DFT results

[rev-vdW-DF2 with spin-orbit coupling] 5-layer stack of BN in Ab Ca Ac Ba Ab stacking, sites lettered from the bottom, anions in capitals (remark: not checked against measurements): conduction band minimum at M relative to the top vacuum level = -1.931 eV, contribution of layer 1 from the bottom to the conduction band minimum = 14 %, contribution of layer 2 from the bottom to the conduction band minimum = 37 %, contribution of layer 3 from the bottom to the conduction band minimum = 33 %, contribution of layer 4 from the bottom to the conduction band minimum = 14 %, contribution of layer 5 from the bottom to the conduction band minimum = 2 %
[HSE06 on r2SCAN geometries] amorphous oxide of In and Zn in the atomic ratio 1:5, In atom (neighbours O at 2.05, 2.06, 2.10, 2.22 and 2.42 Å; nearest metal Zn at 2.92 Å; 4.22 Å from the defect) at interstitial H (charge 0; as H on metal; nearest metals Zn at 1.7 Å, Zn at 1.7 Å, Zn at 2.4 Å, Zn at 2.5 Å and Zn at 2.9 Å) (remark: a learned potential made the glass; the structure isn't a minimum in HSE06; this method's Ga and In couplings were 30 to 70% too small in two measured radicals; the isotropic part lacks core polarization; this form is never the stable one in HSE06): ¹¹⁵In isotropic hyperfine coupling constant = -23.8 MHz, smallest-magnitude principal value of the ¹¹⁵In hyperfine tensor = -19.4 MHz, second-strongest principal hyperfine coupling to the indium-115 nucleus = -26.0 MHz, principal value of A(¹¹⁵In) with the largest magnitude = -26.1 MHz
[HSE06 on r2SCAN geometries] amorphous InGaZnO4, In atom (with a share of the trapped electrons; neighbours O at 2.14, 2.19 and 2.25 Å; nearest metal In at 2.97 Å; 1.51 Å from the defect) at an O vacancy (charge 0; the missing O was bonded to 3 In and 1 Ga; nearest metals In at 1.5 Å, In at 2.1 Å, Ga at 2.5 Å, In at 2.8 Å and Ga at 3.5 Å) (remark: such values missed their lab check, which had only other elements; a learned potential made the glass): C_Q(¹¹⁵In) = -318 MHz, asymmetry parameter η of the electric field gradient tensor = 0.49
[scalar-relativistic r2SCAN] pair of neutral Mg and Rh atoms in vacuum, lowest electronic state found, classical scattering by the repulsive part of the potential, Rh striking Mg at rest, by laboratory energy (remark: not checked against measurements): elastic stopping cross section at 523 eV = 566 eV Å², elastic stopping cross section at 1570 eV = 1020 eV Å², elastic stopping cross section at 5234 eV = 1680 eV Å², elastic stopping cross section at 15702 eV = 2400 eV Å²
[transition-state theory with Eckart tunneling on PBE0-D3(BJ)//ωB97X-D3(BJ)] the gas-phase reaction Ti(N(CH3)2)4 + Si(NH2)4 → Ti(NHSi(NH2)3)(N(CH3)2)3 + HN(CH3)2, second reactant: a molecular model of an amino group; surface modeled: silicon nitride (remark: not checked against measurements; another of the model's groups binds in the highest saddle, which may lie too low): decadic logarithm of the reaction rate constant in cm³ per molecule per second at 100 °C in the high-pressure limit = -21.9, decadic logarithm of the reaction rate constant in cm³ per molecule per second at 200 °C in the high-pressure limit = -20.9, decadic logarithm of the reaction rate constant in cm³ per molecule per second at 300 °C in the high-pressure limit = -20.1, decadic logarithm of the reaction rate constant in cm³ per molecule per second at 400 °C in the high-pressure limit = -19.6
[PBEsol] HfO2, polar orthorhombic phase (Pca21), clamped to the polar phase's (001) plane at +3% biaxial strain, in its own lowest orientation (remark: not checked against measurements): ΔE vs. polar Pca21 film = -20.8 meV per formula unit
[HSE06 ΔSCF on r2SCAN+rVV10 geometries] hydroxylated anatase TiO2 (001) facet with 4.7 singly coordinated OH groups per nm², Ti atom (in Cl3Ti; bonded to 3 Cl, and to 2 O of the surface) of the adsorbed product of the step O-H* + TiCl4 → O-TiCl3* + HCl, coverage 0.78 per nm² (remark: not checked against measurements; the real surface's full reconstruction is left out; the product may have lower forms; less sure, as electrons probably drifted into a level that the hole pulls down; less sure for a transition metal in a compound): Ti 2p3/2 binding energy shift relative to Ti bonded to 4 Cl in gas-phase TiCl4 = -1.43 eV
[r2SCAN-D4//ωB97M-V] gas-phase reaction Sc(iPr-amd)3 + H2O → Sc(OH)(iPr-amd)2 + HiPr-amd, iPr-amd: N,N'-diisopropylacetamidinato (remark: not checked against measurements; the saddle lies below the separated products; the reactants first form a complex; the barrier from the reactants' complex may be much higher): ΔH‡ (298 K), one step, relative to separated reactants = -27.1 kJ/mol
[r2SCAN] amorphous oxide of Ga and Zn in the atomic ratio 1:1, Ga atom (bonded to 5 O; to 4 O without the defect; 2.39 Å from the defect) at an O vacancy holding two H (charge +2; as one H on metal and a hydroxyl; the missing O was bonded to 2 Ga and 2 Zn; nearest metals Ga at 1.8 Å, Zn at 2.6 Å, Zn at 2.9 Å, Ga at 3.0 Å and Zn at 3.1 Å) (remark: such values missed their lab check; a learned potential made the glass): ⁷¹Ga C_Q = 18.7 MHz, asymmetry parameter η of the electric field gradient tensor = 0.28
[RPBE//r2SCAN+rVV10] β-ZrF4 (-111) surface, reaction Zr* + F* + H(Me2amd)(g) → Zr(Me2amd)* + HF(g) (Me2amd = N,N'-dimethylacetamidinate) at a top Zr atom (originally bonded to 6 F), 1.80 nm² cell (remark: not checked against measurements): ΔE_uptake of the ligand = 0.62 eV
[RPBE//rev-vdW-DF2] SiFI2(ads) → SiFI(ads) + I(ads) on CoSi(100) with mixed Co/Si termination (remark: not checked against measurements): reaction energy at infinite separation of the adsorbed species = -0.01 eV
[HSE06+rVV10 on r2SCAN+rVV10 geometries] Cu adatom on free-standing 1L 1H-MoS2 with one V_Mo point defect (remark: the same calculation in r2SCAN+rVV10 missed its lab check): depth of the deepest binding site below the free-atom energy (positive if bound) = 5.48 eV, ΔE at the most stable site, relative to an adatom on the defect-free sheet = -4.11 eV
[rev-vdW-DF2] elementary step OSiO* + * → SiO* + O* on Mo(321) (remark: not checked against measurements): reaction energy at infinite separation of the adsorbed species = -0.84 eV
[r2SCAN+rVV10 + transition-state theory with a kT/h prefactor] Si DB with Si_2O backbonding near the interface of HfO2/SiO2/Si(001), 0.5 Å into the Si from interface 4, the lower (001) face of Si against SiO2, total charge 0, reaction: Si-H + HCl → Si-Cl + H2 (remark: one path at one site in one model; not checked against measurements): log₁₀ of the forward reaction rate (s⁻¹) including zero-point energy at 125 °C = 2.0, log₁₀ of the forward reaction rate (s⁻¹) including zero-point energy at 400 °C = 6.7, common logarithm of the zero-point-corrected back-reaction rate in s⁻¹ at 125 °C = -2.3, common logarithm of the zero-point-corrected back-reaction rate in s⁻¹ at 400 °C = 4.2
[LC-ωPBE-D3(BJ)/SMD//B3LYP-D4 with no outer waters and a literature proton hydration energy] [Sb(OH)5(H2O)] = [Sb(OH)6]⁻ + H⁺ in aqueous solution (remark: the same calculation in ωB97M-V/SMD missed its lab check; the method's mean absolute error on like measurements is 4.1 log units): negative base-10 logarithm of the acid dissociation constant at 25 °C = 2.2
[transition-state theory on r2SCAN+rVV10 with PBEsol's prefactor] isolated Cu adatom on W(211) (remark: this method missed its lab check on barriers; the program warned about an electronic state; the slab's magnetism may be an artefact): single-path hopping rate in the most favourable direction at 25 °C = 1.3e+06 s⁻¹, single-path hopping rate in the most favourable direction at 100 °C = 2.4e+07 s⁻¹, single-path hopping rate in the most favourable direction at 250 °C = 6.4e+08 s⁻¹, single-path hopping rate in the most favourable direction at 400 °C = 3.9e+09 s⁻¹
[PBE0-D3(BJ)//ωB97X-D3(BJ)] the gas-phase dissociative ionization e⁻ + TiCl3(NEtMe) → TiCl3 + NEtMe⁺ (rearranged) + 2 e⁻ (remark: not checked against measurements): thermochemical onset at 0 K = 8.28 eV
[transition-state theory on r2SCAN+rVV10] bare Ru(0001) surface, reaction RuCp2 → C10H9Ru* + H* (by C-H scission; RuCp2 = bis(cyclopentadienyl)ruthenium) at a full inhibitor layer of butanal (bound by butanal → C4H7O* + ½ H2; 3.8 per nm²), 1.57 nm² cell, gas at 10 Pa (remark: not checked against measurements; the inhibitors move aside, over an unknown barrier; with estimated vibrations): Arrhenius activation energy Ea with the adsorbed state as initial state, T = 250 °C = 1.63 eV, log10(ν / s⁻¹) of the reaction out of the adsorbed state at 250 °C = 12.1, log10 of the first-order rate constant for reaction of the adsorbed species, in s⁻¹, at 250 °C = -3.6, lg(k_rev/s⁻¹), T = 250 °C = -0.3, lg of the reactive collision probability at the surface at 250 °C = -14.1
[PBE0-D3(BJ)] the gas-phase reaction Ti(NMe2) → Ti + NMe2 (remark: not checked against measurements; a ground state's spin is unsure): bond-breaking enthalpy at 298 K = 303.5 kJ/mol, ΔrS(298 K, 1 bar) = 135 J/(mol K)
[HSE06] Si dangling bond (backed by three O) near the interface of nitrided SiO2 on Si0.75Ge0.25(110) strained to Si, 6.1 Å into the amorphous SiO2 from interface 1 (remark: one site in one model; this method missed its lab check): U_eff (q = 0) = 1.74 eV
[r2SCAN+rVV10] TiCp2Cl2 adsorbed on hydroxylated α-Al2O3(0001), with 15.3 bridging OH per nm², coverage 0.73 per nm², intact: d_min(H···Cl) for O-H···Cl hydrogen bonds donated by the surface = 2.39 Å, largest change in Ti-C bond length on adsorption = -0.040 Å, largest change in Ti-Cl bond length on adsorption = 0.037 Å, largest adsorption-induced change in C-C bond length = 0.017 Å
[r2SCAN+rVV10] bare Co(0001) surface, reaction MoO2Cl2 → MoOCl2* + O* at a full inhibitor layer of butanethiol (bound by BuSH → C4H9S* + ½ H2; 6.1 per nm²), 1.47 nm² cell (remark: the inhibitors move aside, over an unknown barrier): Mo–O distance of the forming or breaking bond in the activated complex = 2.79 Å, O–Co distance of the forming or breaking bond in the activated complex = 1.92 Å
[rev-vdW-DF2] vacancy of S beside a vacancy of S in the same plane in free-standing monolayer WSSe (Janus 2H): most stable charge state for EF at midgap = 0.00 e
[HSE06] zinc-blende GaAs in F-43m, No. 216, gallium–arsenic divacancy (V_Ga–V_As), charge -1, spin 1/2, about Cs symmetry, nucleus: As with 4 Ga at 2.45 to 2.46 Å, 6.22 Å from the atom with the most spin (remark: this charge is never the stable one; the isotropic part lacks core polarization; in a test radical the isotropic part was over 25% off the all-electron value): ⁷⁵As A-tensor principal value closest to zero = 31.2 MHz, intermediate-magnitude principal value of the ⁷⁵As hyperfine tensor = 32.1 MHz, principal HFCC A(⁷⁵As), greatest in magnitude = 46.5 MHz